{"formula": "amorphous InGaZnO4 with a low mass density of 5.24 g cm⁻³", "case": "O atom (neighbours Zn at 1.85 Å (which has 3 O), Ga at 1.90 Å (5 O), Ga at 1.95 Å (4 O); 3.53 Å from the defect) at an O vacancy (charge 0; the missing O was bonded to 1 In, 1 Ga and 1 Zn; nearest metals Ga at 1.5 Å, In at 1.9 Å, Zn at 3.0 Å, Zn at 3.4 Å and Zn at 3.7 Å)", "xc": "HSE06 on r2SCAN geometries", "remark": "such values missed their lab check; a learned potential made the glass", "quadrupole coupling C_Q of ¹⁷O [MHz]": 6.03, "field-gradient asymmetry η": 0.11}